DFT results

With LDA, we obtain for Ta3Ir6Cu2Au (Immm) (remark: doubtful: it includes the strain energy of another functional's geometry) a TaIr2Cu–TaIr2Au mixing energy (I4/mmm endmembers as reference) of 2.512 meV/atom.